Formula, Space group, System, Theory, Remark, Result
gas-phase abstraction Ru(cymene)(chd) + OH → Ru(cyclo[CH2CHCHCHCHCH])(cymene) + H2O, -, "chd: 1,3-cyclohexadiene, cymene: p-cymene", r2SCAN-D4//ωB97X-D3(BJ), the same calculation in ωB97M-V missed its lab check on transition metals' reaction enthalpies, ΔHr(T = 298 K) -134.5 kJ/mol
single Co adatom on the Al(111) surface whose outermost layer is one-quarter Pd, -, -, r2SCAN+rVV10, "this method missed its lab check on metal adatoms; the adatom is metastable, as it's lower once it enters or rearranges the surface; functionals disagree on its spin; the added element's arrangement is assumed", "adatom adsorption energy E_ads (gas-phase atom as zero, negative if bound) -3.006 eV"
c-Si, -, "complex of Se at a substitutional site and Te at a substitutional site, in its lowest form at each charge", DD-r2SCAN, -, "lowest principal elastic dipole moment at charge 0 (positive sign: defect expands the lattice) 8.8 eV; intermediate eigenvalue of the elastic dipole tensor in charge state 0 (positive for lattice expansion) 8.8 eV; highest principal component of the elastic dipole tensor, P_max (charge state 0, positive for expansion of the host) 11.5 eV"
reaction CO* → C* + O* on Si-terminated NbSi2(10-12) precovered with 11.7 O per nm², -, 1.53 nm² cell, optB88-vdW//rev-vdW-DF2, "the same calculation in rev-vdW-DF2 missed its lab check on clean surfaces' barriers; the surface itself rearranges; the layer rearranges into a higher form than its reference, and a lower one may exist; the layer has a lower arrangement that the search missed; may include a further rebuilding of the surface", activation barrier relative to the adsorbed reactant 0.32 eV
bixbyite O3Y2, -, "complex of a Ge atom occupying an Y lattice site and an O vacancy, charge -2, spin 1/2, on the Y site with 6 O at a mean 2.28 Å, about C1 symmetry, nucleus: O with 4 Y at 2.27 to 2.36 Å, 3.7 Å from the atom with the most spin", r2SCAN on HSE06 geometries, -, ¹⁷O nuclear quadrupole coupling e²Qq/h 0.86 MHz; ∫(ρ↑ − ρ↓) dV over the atom's Voronoi cell 0.035 electrons
amorphous InZnO_x (In/Zn = 1/2), -, "O atom (neighbours Zn at 1.92 Å (which has 4 O), Zn at 1.94 Å (4 O), In at 2.09 Å (5 O), Zn at 2.10 Å (5 O)), defect-free, quenched sample 4, 1 eV broadening, energy scale calibrated to ZnO's measured peak", r2SCAN with a full core hole, not checked against measurements; a learned potential made the glass, X-ray absorption cross-section σ at O K-edge peak 1 of 2 1.14 Mb; σ_abs at O K-edge peak 2 of 2 0.67 Mb
α-cristobalite SiO2(101) with 4.9 single silanols per nm², -, "reaction O-Si(SiCl3)Cl2* + H2O2 → O-Si(SiCl3)Cl(OOH)* + HCl (co-reactant's ligand exchange; following O-H* + Si2Cl6 → O-Si(SiCl3)Cl2* + HCl; the grafted Si is bonded to one O of the surface; SiCl3 = trichlorosilyl), 1.63 nm² cell", HSE06-D3(BJ)//r2SCAN+rVV10, r2SCAN+rVV10 missed its lab check on barriers, "intrinsic activation energy (adsorbed state to transition state) 0.91 eV; transition-state energy relative to the separated reactants 0.31 eV; reverse activation energy relative to the adsorbed products 0.67 eV; largest energy rise from any state to any later state along the reaction coordinate, including product desorption 0.91 eV"
o-HfO2, "Pca21, no. 29", "complex of a F atom occupying an O lattice site and a Ti atom occupying a Hf lattice site, charge -1, spin 1, on the O site with 3 Hf at a mean 2.10 Å, about C1 symmetry, nucleus: Ti with 6 O at 2.16 to 2.39 Å and 1 F at 2.20 Å, part of the defect and with the most spin", PBEsol on HSE06 geometries, "transition-metal guests' couplings missed their lab check; much of the isotropic part may be the PAW potential's error; the electron may be partly the host's own; the orbital term is left out, and may be large", isotropic hyperfine parameter a for ⁴⁷Ti 31.3 MHz
a-Al2O3-coated a-In3GaZn2O8, -, Ga atom (bonded to 4 O at 1.85 to 1.92 Å; 2.8 Å from the defect's centre; 1.2 Å into the amorphous In3GaZn2O8 from the interface) at an O vacancy with added H (charge +1; 0.8 Å into the amorphous In3GaZn2O8 from the interface) in a stack, PBEsol ΔSCF on HSE06 geometries, atoms' shifts narrowly missed their lab check; one small model of the interface, ΔBE(Ga 2p) vs. the interior mean of defect-free amorphous In3GaZn2O8 0.73 eV; ΔE_init(Ga 2p) relative to the mean binding energy inside defect-free a-In3GaZn2O8 0.74 eV; final-state relaxation component of the gallium 2p photoemission shift from the average line inside the amorphous In3GaZn2O8 before the defect is introduced -0.01 eV
"fluorinated anatase TiO2(101), with 10.3 F per nm²", -, "ligand transfer F* + AlCl(CH3)2 → CH3* + AlFCl(CH3), which hands CH3 to a top Ti atom (originally bonded to 4 O and 2 F), 1.16 nm² cell", transition-state theory on r2SCAN+rVV10, this method missed its lab check on barriers; a higher saddle may lie on the way; its electronic state is in doubt; the path was followed in a higher electronic state; the products lie above the transition state, log10 of the kinetic constant in s⁻¹ for the adsorbed molecule passing over the barrier at 150 °C 3.1; log10 of the kinetic constant in s⁻¹ for the adsorbed molecule passing over the barrier at 250 °C 4.6; log10 of the kinetic constant in s⁻¹ for the adsorbed molecule passing over the barrier at 350 °C 5.5
single-layer In2O3 with an α-In2Se3-type structure, -, "in a form that is polar, but stacked as AbBaC, on the polar form's lattice", r2SCAN meta-GGA, not checked against measurements, relative energy with respect to the polar structure -3.45 meV per 5-atom cell
H-decorated V_O near the interface between Al2SiO5 and GaN(0001), -, "0.8 Å into the amorphous Al2SiO5 from interface 1, the Ga face, (0001), of GaN against Al2SiO5", r2SCAN meta-GGA, one site in one model; the passivant doesn't stay bonded at the defect; the same calculation in HSE06 missed its lab check, "Et − Ev (+3/+1), GaN 1.24 eV"
vapor-phase conversion of GaF3 to Ga((CH3)3CNH)F2 by protonolysis with (CH3)3CNH2 (byproduct HF), -, -, ωB97X-D3(BJ), -, "Ga–F bond distance (reacting bond, first reactant) 1.73 Å; BO_Mayer(Ga–F) of the reacting bond in reactant 1 1.06; q_Hirshfeld(Ga) in the first reactant 0.83 e; H–N bond length (reacting bond, second reactant) 1.02 Å; Mayer bond order (MBO) of the reactive H–N bond in the second reactant 0.99"
4H-CSi, -, "complex of a Be atom occupying a Si lattice site and a Be atom occupying a Si lattice site, 4H polytype, charge -1, spin 1/2, on the hexagonal site of Si and the hexagonal site of Si, about C1 symmetry, nucleus: Si with 4 C at 1.84 to 1.93 Å, 1.87 Å from the atom with the most spin", HSE06 hybrid DFT, the isotropic part lacks core polarization, isotropic ²⁹Si hyperfine parameter A_iso 25.8 MHz; anisotropic ²⁹Si hyperfine constant b (A∥ = a + 2b) -0.97 MHz
(V_O + 2H) defect near the interface of Al2O3 with the GaN(0001) substrate, -, "1.1 Å into the amorphous Al2O3 from interface 1, the Ga face, (0001), of GaN against Al2O3", r2SCAN meta-GGA, one site in one model; includes a wider rearrangement of the stack; a lower structure may be missing; not checked against measurements, "total energy gain from adding 2 free H atoms, charge state +2 throughout 5.11 eV; binding energy of 2 H atoms with respect to free atoms, positive for bound, Fermi level at the middle of the GaN band gap 5.11 eV"
am-Ga2O3, -, "O atom (bonded to 3 Ga; 2.46 Å from the defect) at an O vacancy holding one H (charge +1; as H on metal; the missing O was bonded to 3 Ga; nearest metals Ga at 1.8 Å, Ga at 2.1 Å, Ga at 2.4 Å, Ga at 3.2 Å and Ga at 3.5 Å)", r2SCAN meta-GGA, "not checked against measurements; a learned potential made the glass; without the cell's charged background, about 0.2 eV higher per unit of positive charge; with the core hole its sign may differ", "O 1s BE shift (initial state only) vs. mean O BE of the defect-free film 0.82 eV; O 1s binding energy shift in the initial-state approximation, relative to the same atom without the defect 0.36 eV"
Ga-site vacancy close to the Al2O3/In0.5Ga0.5As(001) interface (As-terminated substrate), -, "5.4 Å into the In0.5Ga0.5As from interface 1, the upper As-terminated (001) face of In0.5Ga0.5As against Al2O3", TASK, one site in one model; a metastable level in HSE06; the defect moves or rebonds away from this site; the same calculation in HSE06 missed its lab check, "Et − Ev (+1/0), In0.5Ga0.5As 0.80 eV; Et − Ev (0/-1), In0.5Ga0.5As 0.23 eV"
N diffusion into the Si-terminated (112) surface of tetragonal WSi2, -, "the most weakly bound atom of an adsorbed layer of 9.7 N atoms/nm² (8 per cell), with the others left on the surface, from its most stable site on the surface to that up to 2.15 Å deep", BEEF-vdW + harmonic transition-state theory on rescaled rev-vdW-DF2 geometries and vibrations, "not checked against measurements; the layer reconstructs the surface, and other reconstructions may be lower; metastable, as a structure with one of the layer's atoms under the surface lies lower; the highest saddle may be that of a move along the surface", base-10 logarithm of the rate constant in s⁻¹ at 200 °C -1.1; base-10 logarithm of the rate constant in s⁻¹ at 300 °C 1.4; base-10 logarithm of the rate constant in s⁻¹ at 400 °C 3.2
non-crystalline In–Ga–Zn oxide with [In]:[Ga]:[Zn] = 1:1:4, -, "O atom (bonded to 1 Ga and 2 Zn; 2.89 Å from the defect) at an O vacancy holding one H (charge +1; as H on metal; the missing O was bonded to 1 In, 1 Ga and 2 Zn; nearest metals Ga at 1.8 Å, Zn at 2.0 Å, In at 2.5 Å, Zn at 2.6 Å and Ga at 3.2 Å)", r2SCAN meta-GGA, "not checked against measurements; a learned potential made the glass; without the cell's charged background, about 0.2 eV higher per unit of positive charge; with the core hole its sign may differ", "O 1s BE shift (initial state only) vs. mean O BE of the defect-free film 0.09 eV; O 1s binding energy shift in the initial-state approximation, relative to the same atom without the defect 0.04 eV"
CH2CCH2* + O* -> CH2CCH* + OH* on Pt (111), -, -, rev-vdW-DF2, this method missed its lab check, E_act vs. separately adsorbed reactants 1.29 eV
amorphous Co35Al65, -, "melt-quenched, begun with parallel moments", GGA-PBEsol, a learned potential made the glass, N(EF) 0.50 states/(eV atom)
the aqueous cleavage of the Si-O bond of SiF3-OSn(OH)3 (a cluster model of a silicate of Sn) by H3PO4, -, "3 further explicit waters, etchant at 1 mol/L, an alternative to the lowest path found, associative path", PBE0-D3(BJ)/SMD//B3LYP-D4, "this method missed its lab check; the metal has fewer neighbors than in many solids, so may react far more easily than its film; the metal may hold too few waters; forms with a further bridge, which can be much lower, were left out", Δ‡G at 25 °C (greatest increase from the reactants or any preceding local minimum) 56.0 kJ/mol
CH3 adsorbed on Si-terminated NiSi2(111) precovered with 3.5 CH3 per nm², -, 1.15 nm² cell, rev-vdW-DF2, -, q_Bader(ads) -0.63 e; adsorbate-induced work function change -0.03 eV; maximum harmonic vibrational wavenumber of the adsorbate 3024 1/cm
2H-MoSe2, -, Co atom occupying a Mo lattice site, DD-RSH-CAM, this method missed its lab check, q_max (stable charge states) 0.00 e; lowest charge state that is stable -2 e